Task: estimate the SOGGA result for KLa2MnO5 in Immm, No. 71 (collinear up-up-down state).
Answer: net magnetization 0.2 μB per atom

Task: estimate the r2SCAN meta-GGA result for Co4NbPt in F-43m, No. 216 (+3% (001) biaxial strain).
Answer: net magnetization 1.1 μB per atom